With DFT (r2SCAN), we obtain for the (110) surface of RbKMnF6 (F-43m) (8.8 Å film) a largest local spin magnetic moment μ_spin of 2.569 μB.
Calculations on the (001) surface of nickel(II) tungstate (NiWO₄) (P2₁/c) (7.5 Å thick film) with hybrid DFT (HSE06) yield a largest local spin magnetic moment μ_spin of 1.727 μB.
With LDA+U, we obtain for Sr₂CrNbO₆ (C2/m) (remark: not the ground state) a largest local spin magnetic moment μ_spin of 2.687 μB.
Calculations on the (110) surface of Cd₂Mn₃O₈ (C2/m) (10.0 Å thick film) with DFT (r2SCAN) (remark: not the ground state) yield a largest local spin magnetic moment μ_spin of 2.677 μB.
With hybrid DFT (HSE06), we obtain for a thin film exposing the (001) face of europium vanadate (EuVO₄) (about 11 Å thick, with selenium in place of the outermost oxygen) (remark: doubtful: the run may have ended in a false, metastable or unconverged electronic or spin state) a largest local spin magnetic moment μ_spin of 6.396 μB.
Calculations on the (11-20) surface of UV₂O₆ (P-31m) (9.9 Å thick film) with hybrid DFT (HSE06) yield a largest local spin magnetic moment μ_spin of 1.364 μB.
Calculations on Ba3Ti2MnO9 (P-3m1) with PBEsol+U yield a largest local spin magnetic moment μ_spin of 3.015 μB.
With vdW-DF-cx+SOC, we obtain for BaCaSrFeO₆ (I-4) a largest local spin magnetic moment μ_spin of 2.254 μB and a maximum absolute m_orb over all atomic sites of 0.002 μB.